Simulation summary

When Nb5P6 [P63/mcm] is calculated with RPBE, the DOS within ~0.4 eV of EF is 0.479 states/eV per atom.
When CrZr10Sb5 [I422] (-1% axial strain in the [110] direction) is calculated with PBEsol, the DOS within ~0.4 eV of EF is 0.839 states/eV per atom, the energy relative to the unstrained structure is 1.394 meV/atom and the uniaxial stress (tension positive) is -2.082 GPa.
When W2TaN3 [P-62c] (biaxial ε∥ = -1.2%, (0001) plane) is calculated with r2SCAN, the DOS within ~0.4 eV of EF is 0.434 states/eV per atom.
We ran PBEsol on Ni3Pt2PdSi6 [P4mm] and found that its DOS within ~0.4 eV of EF is 0.270 states/eV per atom.